GaAs (F-43m), Si on Ga's site at the Ga core of the Frank partial of vacancy type, Burgers vector 1/3⟨111⟩, line along ⟨110⟩, fault plane (111), lowest core structure found, one defect per 16.0 Å of line / HSE06 on r2SCAN geometries (remark: not checked against measurements; includes the potential of a charged line, which depends on the cell) / +1/-1 charge-state transition energy at the dislocation core, referenced to the bulk valence band edge 0.91 eV